Calculated properties

Calculations on La6MoO12 in R-3 (-0.75% biaxial strain in the (10-10) plane) with optB88-vdW yield a theoretical E_gap of 2.47 eV.